First-principles data

| Crystal | System | Functional | Remark | Stable charge state q for any EF in the a-Si3N4 gap [e] |
|---|---|---|---|---|
| Si dangling bond (backed by three N) with added H near the interface of SiO2 on Si3N4 | at a depth of 6.8 Å in amorphous Si3N4 from interface 1 | HISS | one site in one model; shallow levels aren't counted; a lower structure may be missing | 0.00 |